[r²SCAN+D3(BJ)] OsOCl₂ (space group Immm, orthorhombic), ultrathin sheet, 1 ML: mean nearest-neighbor separation = 2.117 Å, vertical distance between the top and bottom atoms = 3.185 Å, a-axis length = 3.569 Å, b = 3.686 Å
[DFT (r2SCAN)] (112̄0)-oriented Ga₄NP₂Sb surface (space group P3m1, trigonal), thickness t = 9.5 Å: mean nearest-neighbor separation = 2.207 Å, film thickness measured between the outermost atomic centers = 9.271 Å, smallest interatomic separation = 1.837 Å
[hybrid DFT (HSE06)] (100)-oriented GaAs surface (space group P4₂/mnm, tetragonal), thickness t = 10.4 Å: mean nearest-neighbor separation = 2.424 Å, film thickness measured between the outermost atomic centers = 8.307 Å, smallest interatomic separation = 2.376 Å
[DFT (r2SCAN)] Y4RuPt3 (space group P4/mmm), (110) surface, 12.1 Å film: mean nearest-neighbor separation = 2.898 Å, film thickness measured between the outermost atomic centers = 9.867 Å, smallest interatomic separation = 2.748 Å